{"compound": "KGaSnSeS3", "space_group": "P1, no. 1", "method": "LDA", "calculated smallest direct gap [eV]": 1.845}
{"compound": "ZrPtS3Te", "space_group": "P3m1, no. 156", "method": "HSEsol+SOC", "calculated smallest direct gap [eV]": 1.042}
{"compound": "PbZn4SSe4", "space_group": "I-4m2, no. 119", "method": "HSE06", "calculated smallest direct gap [eV]": 2.121}
{"compound": "Ba4AsP11", "space_group": "P1, no. 1", "method": "DSH", "calculated smallest direct gap [eV]": 2.288}